Computed values

[r2SCAN+U, with Eu²⁺ and U = 5 eV] KEu2Ta3O10 (P4/mmm): position of the lowest empty 4f level by r2SCAN+U = 12.7 eV, position of the highest filled 4f level by r2SCAN+U = 2.0 eV
[r2SCAN+U, with Eu²⁺ and U = 5 eV] SrEuS2 (R-3m): position of the lowest empty 4f level by r2SCAN+U = 11.2 eV, position of the highest filled 4f level by r2SCAN+U = 0.9 eV
[r2SCAN+U, with Eu²⁺ and U = 5 eV] RbLaEuF6 (P-62c): position of the lowest empty 4f level by r2SCAN+U = 14.7 eV, position of the highest filled 4f level by r2SCAN+U = 3.8 eV
[r2SCAN+U, with Eu²⁺ and U = 5 eV] EuGaF5 (P2_1): position of the lowest empty 4f level by r2SCAN+U = 15.0 eV, position of the highest filled 4f level by r2SCAN+U = 4.1 eV
[r2SCAN+U, with Eu²⁺ and U = 5 eV] Eu2PO3N (P-3m1): position of the lowest empty 4f level by r2SCAN+U = 9.6 eV, position of the highest filled 4f level by r2SCAN+U = -0.5 eV
[r2SCAN+U, with Eu²⁺ and U = 5 eV] EuSi(PO4)2 (R-3): position of the lowest empty 4f level by r2SCAN+U = 12.9 eV, position of the highest filled 4f level by r2SCAN+U = 2.0 eV
[r2SCAN+U, with Eu²⁺ and U = 5 eV] Eu3SBr4 (Amm2): position of the lowest empty 4f level by r2SCAN+U = 10.6 eV, position of the highest filled 4f level by r2SCAN+U = 0.6 eV
[r2SCAN+U, with Eu²⁺ and U = 5 eV] EuH4B2O2 (P1): position of the lowest empty 4f level by r2SCAN+U = 11.8 eV, position of the highest filled 4f level by r2SCAN+U = 1.3 eV
[r2SCAN+U, with Eu²⁺ and U = 5 eV] Eu2Bi2S5 (P-3m1): position of the lowest empty 4f level by r2SCAN+U = 10.2 eV, position of the highest filled 4f level by r2SCAN+U = 0.1 eV
[r2SCAN+U, with Eu²⁺ and U = 5 eV] Eu2SiSe4 (I-42d): position of the lowest empty 4f level by r2SCAN+U = 10.6 eV, position of the highest filled 4f level by r2SCAN+U = 0.3 eV
[r2SCAN+U, with Eu²⁺ and U = 5 eV] Eu2SiO3S (C2/m): position of the lowest empty 4f level by r2SCAN+U = 12.2 eV, position of the highest filled 4f level by r2SCAN+U = 1.6 eV
[r2SCAN+U, with Eu²⁺ and U = 5 eV] LiEuAlF6 (F-43m): position of the lowest empty 4f level by r2SCAN+U = 14.8 eV, position of the highest filled 4f level by r2SCAN+U = 3.9 eV